DFT results

formula & space group & system & theory & volume [Å³/atom] \\
\hline
Tm6Mn6As17 & I-43m & - & GGA-PBE & 20.3 \\
GeSi3O8 & C2 & uniaxial strain ε = -0.5% along [010] & optB88-vdW & 13.9 \\
HfW2TiO8 & Cmmm & uniaxial strain ε = +1% along [001] & r2SCAN meta-GGA & 11.4 \\
Ta3NbO10 & Pm & - & GGA-PBE & 14.2 \\